DFT results

1. gas-phase reaction AlH(N(CH3)2)2 → Al(N(CH3)2)2 + H: a collision-limit estimate on r2SCAN-D4//PBE0-D3(BJ) with Lindemann falloff (remark: not checked against measurements) log10 of the upper-bound first-order rate constant (s⁻¹) at 300 °C under 100 Pa of N2 -14.8
2. amorphous In-Zn oxide (In:Zn = 1:3), In atom (bonded to 6 O; 3.45 Å from the defect) at an O vacancy holding two H (charge 0; as two H on metals; the missing O was bonded to 1 In and 3 Zn; nearest metals Zn at 2.1 Å, Zn at 2.1 Å, Zn at 2.3 Å, In at 2.3 Å and Zn at 3.2 Å): LAK on r2SCAN geometries (remark: such values missed their lab check, which had only other elements; a learned potential made the glass) ¹¹⁵In C_Q -138 MHz
3. second transition state in the aqueous cleavage of the Si-Si bond of Si(OH)3-SiH3 (a cluster model of silicon) by OH⁻, 4 further explicit waters, etchant at 1 mol/L, associative path; at this point: Si-Si breaks and H transfer: B3LYP-D4/C-PCM Si(central)–Si(leaving) bond length 2.987 angstrom, magnitude of the imaginary wavenumber 147 cm^-1
4. Pb5Rh4 (Fmmm, no. 69), r2SCAN-optimized geometry with lattice parameters a < b < c: PBEsol + Boltzmann transport with a constant mean free path (remark: not checked against measurements) Δρ_⊥/ρ_0 (orbital, averaged over three axes, Bλ = 100 T·nm) 5.1 %, Δρ_⊥/ρ_0 (orbital, averaged over three axes, Bλ = 1000 T·nm) 89 %, longitudinal Lorentz-force magnetoresistance Δρ/ρ_0 (three-axis mean, B × mean free path = 100 T nm) 2.5 %, longitudinal Lorentz-force magnetoresistance Δρ/ρ_0 (three-axis mean, B × mean free path = 1000 T nm) 28 %